reaction HNSi⁺(g) → SiN(g) + H⁺(g), parent molecule: iminosilylene
functional: ωB97M-V//ωB97X-D3(BJ)
remark: not checked against measurements
dissociation energy at 0 K: 8.89 eV

gas-phase dissociation Mo(NtBu)2(NMe2)2⁺ → Mo(NtBu)(NMe2)2 + NtBu⁺ (rearranged)
functional: ωB97M-V//ωB97X-D3(BJ)
remark: not checked against measurements; a ground state's spin is unsure
dissociation energy at 0 K: 3.79 eV

the gas-phase dissociation Si(O)HBr⁺ → SiHBr + O⁺
functional: ωB97M-V//ωB97X-D3(BJ)
remark: not checked against measurements; the ion is at best metastable
dissociation energy at 0 K: 9.26 eV

the gas-phase dissociation InCl2(OSiH3)⁻ → InCl(OSiH3)⁻ + Cl
functional: ωB97M-V//ωB97X-D3(BJ)
remark: not checked against measurements
dissociation energy at 0 K: 2.79 eV